Computed values

ZnSc2SnO6 (space group R3), on the lattice of ZnIn2SnO6 by r²SCAN => hole mass (harmonic mean over directions) 1.926 m_e, median energy of the optical transitions 8.184 eV